First-principles data

Crystal  System  Method  Remark  Result
transition state for conversion of Ta(CH3O)4(OH) and H2O into Ta(CH3O)3(OH)2 and CH3OH by homogeneous vapor-phase protonolysis  S = 0 pathway  ωB97X-D3(BJ)  -  Ta-O distance (breaking bond) 2.17 Å; Ta-O Mayer bond order (breaking bond) 0.54; H-O distance (breaking bond) 1.21 Å; H-O Mayer bond order (breaking bond) 0.50; Ta-O distance (forming bond) 2.21 Å; Ta-O Mayer bond order (forming bond) 0.57
the second transition state in the aqueous cleavage of the Ta-O bond of TaO(OH)2-OTaO(OH)2 (a cluster model of Ta2O5) by oxalic acid  3 further explicit waters, etchant at 1 mol/L, a path on which the metal first binds the new group; at this point: Ta-O forms  B3LYP-D4/C-PCM  -  Ta-O distance (bond to the leaving group) 1.882 Å; magnitude of the imaginary frequency 88 cm-1; Ta-O distance (forming bond) 3.075 Å; angle between the forming bond and the bond to the leaving group 62 degrees
gas-phase protolysis TaH2Cp2(OH) + H2O → TaHCp2(OH)2 + H2  -  ωB97X-D3(BJ)  -  Ta-O distance (new bond in the first product) 2.04 Å; Ta-O Mayer bond order (new bond in the first product) 1.00; Hirshfeld charge on the Ta in the first product 0.53 e; H-H distance (new bond in the second product) 0.76 Å; H-H Mayer bond order (new bond in the second product) 1.00
prereaction complex for the ligand exchange TaH2(CH3O)3(g) + BH3(g) → TaH3(CH3O)2(g) + BH2OCH3(g)  singlet state  ωB97X-D3(BJ)  -  Ta-O distance (bond that the reaction breaks) 1.89 Å; Ta-O Mayer bond order (bond that the reaction breaks) 1.15; B-H distance (bond that the reaction breaks) 1.29 Å; B-H Mayer bond order (bond that the reaction breaks) 0.54; Ta-H distance (bond that the reaction forms) 1.97 Å; Ta-H Mayer bond order (bond that the reaction forms) 0.38
the gas-phase protolysis TaH(CH3O)4 + H2 → TaH2(CH3O)3 + CH3OH  -  ωB97X-D3(BJ)  -  Ta-O distance (reacting bond in the first reactant) 1.91 Å; Ta-O Mayer bond order (reacting bond in the first reactant) 1.06; Hirshfeld charge on the Ta in the first reactant 0.78 e; H-H distance (reacting bond in the second reactant) 0.76 Å; H-H Mayer bond order (reacting bond in the second reactant) 1.00
monolayer of NbOI2-type TaOClI (Cl and I on alternate bridges, with the metals paired across Cl)  energy-minimized from a polar starting model  r²SCAN+rVV10  not checked against measurements; it has no polar well  Ta-O distance (Ta with 6 neighbors) 1.93 Å; Ta-Cl distance (Ta with 6 neighbors) 2.44 Å; Ta-I distance (Ta with 6 neighbors) 2.87 Å
gas-phase proton-transfer reaction Ta(CH3O)2(NH2)3 + NH3 → Ta(CH3O)(NH2)4 + CH3OH  -  ωB97X-D3(BJ)  -  Ta-O distance (reacting bond in the first reactant) 1.89 Å; Ta-O Mayer bond order (reacting bond in the first reactant) 1.10; Hirshfeld charge on the Ta in the first reactant 0.76 e; H-N distance (reacting bond in the second reactant) 1.01 Å; H-N Mayer bond order (reacting bond in the second reactant) 1.00